Computed values

Within r²SCAN+rVV10, Eu3Bi4S9 (Pnma) is found to have a calculated band gap of 0.0 eV. Within r²SCAN+rVV10, Y2SnAs (R-3m) is found to have a states at the Fermi level of 0.32 per eV per atom. Within r²SCAN+U+rVV10, NiMn2I6 (C2/m) is found to have a mean Bader basin volume (Ni) of 12.9 Å³, a mean Bader basin volume (Mn) of 13.3 Å³ and a mean Bader basin volume (I) of 42.4 Å³. Within r²SCAN, Ag3Cd4 (Immm) is found to have a states at the Fermi level per eV per atom of its element (Ag 4d) of 0.025 and a states at the Fermi level per eV per atom of its element (Cd 4d) of 0.004. Within HSE, AgBCl4 (P-42c) is found to have a calculated least direct gap of 5.49 eV and a calculated band gap with spin-orbit coupling of 5.27 eV. Within r²SCAN, YScPdCu (F-43m) is found to have a wavelength (dip in reflectance) of 410 nm and a reflectance (dip in reflectance) of 20 %. CsNaZnBr4 (P21/m) was studied in r²SCAN+rVV10 shifted to the HSE06 gap, where its refractive index at 589 nm (along b) equals 1.77, its refractive index at 589 nm (at 9° from a) equals 1.78 and its refractive index at 589 nm (nearly perpendicular to the ab plane) equals 1.79. Within r²SCAN, Eu4Mg3H14 (P-62m) is found to have a mean Bader charge (Eu) of 1.44 e, a mean Bader charge (Mg) of 1.67 e and a mean Bader charge (H) of -0.77 e.